Benchmark for Tm3Ni13B2 (P6/mmm)

Lattice constant c: calculated: DFT-PBE 10.87 Å | lab: 10.933 Å (298 K); 10.865 Å (298 K)
Lattice constant a: calculated: DFT-PBE 4.898 Å | lab: 4.92 Å (298 K)